Q: What does rev-vdW-DF2 give for Ag₃Zn₃Au₂La₄ in Fmm2 (remark: doubtful: it includes the strain energy of another functional's geometry)?
A: The ΔEf is -0.5 eV/atom.

Q: What does DFT-HSE06 give for SnCdPb₂Se₄ in R3m (-0.8% uniaxial strain along [0001])?
A: The calculated minimum direct energy gap is 0.633 eV, the E_strained − E_unstrained is 0.292 meV/atom and the stress along the uniaxial loading direction (positive for tension) is -0.415 GPa.

Q: What does HSE12s give for ErSeF in P4/nmm (on the lattice of ErSF)?
A: The maximum atom-resolved spin moment is 2.852 μ_B.

Q: What does DFT (LDA) give for PdKCsGe₂ in P6̄m2 (+2% biaxial strain in the (10-10) plane) (remark: without LO-TO splitting)?
A: The highest optical phonon frequency at Γ is 370 cm-1.

Task: estimate the DFT-PBEsol result for B3N2P in I-4m2 (+3% uniaxial strain along [100]) (remark: doubtful).
Answer: κph ∥ c at 300 K 102.5 W/m-K

Q: What does r²SCAN+D3(BJ) give for V₂CoS₆ in C2/m?
A: The ΔEf is -0.9 eV/atom.

Q: What does PET-OMAD-S (machine-learned potential) give for GaMo₃C₂ in P6₃/mmc?
A: The average volume per atom is 12 A^3/atom.

Q: What does rMS-RPBEl give for AlZnCu₆ in P6̄m2?
A: The density of states N(E) averaged over approximately EF ± 0.2 eV is 0.316 states/eV per atom.

Q: What does DFT-HSE06 give for RuW₂Ta₃ in P4/mmm?
A: The ΔEf is -0.3 eV/atom.

Task: estimate the DFT-HSE06 result for Co₃IrZr₂ in R3̄m.
Answer: min. optical phonon freq. at Γ (imag. as negative) 40.03 cm-1

Task: estimate the DFT (LDA) result for Mg₄CsPAs₂ in P4/mmm (-1% biaxial strain in the (100) plane) (remark: without LO-TO splitting).
Answer: highest optical phonon frequency at Γ 327 cm-1

Q: What does DFT-r2SCAN give for CuRu₂Ta in I4̄m2?
A: The density of states N(E) averaged over approximately EF ± 0.2 eV is 1.161 states/eV per atom, the avg. Fermi velocity vF is 2.337 10⁵ m/s, the intraband plasma frequency ωp (isotropic average) is 4.030 eV, the unscreened plasma energy in the basal plane is 4.212 eV, the ωp ∥ c is 3.638 eV and the ρ × λ (directional average) is 9.652 10⁻¹⁶ Ω m².